DFT results

compound & symmetry & case & theory & ionization potential (IP) [eV] \\
\hline
orthorhombic Bi3InS6 & Cmc21 & (110) facet, S termination above Bi, from the bulk band edges & HSE06 & 6.35 \\
berthierite (FeSb2S4) & - & (103) facet, S termination above Fe2SbS, from the bulk band edges & r2SCAN & 4.84 \\
orthorhombic Rb2CuBr3 & Pnma & (001) facet, Rb termination above Br, from the bulk band edges & r2SCAN+rVV10 & 3.09 \\
monoclinic GaP3O9 & P21/c & (010) facet, O termination above PO, from the bulk band edges & r2SCAN & 9.79 \\